Calculated properties

compound & system & method & Si–Ge(leaving group) distance [Å] & unsigned wavenumber of the imaginary mode [cm^-1] \\
\hline
second transition state (TS2) on the pathway in which OH⁻ attacks Si(OH)$_{3}$-Ge(SiH$_{3}$)$_{3}$ (a cluster representing SiGe) in water and breaks its Si–Ge bond & 3 further explicit waters, etchant at 1 mol/L, associative path; at this point: Si-Ge breaks & B3LYP-D4/C-PCM & 2.800 & 91 \\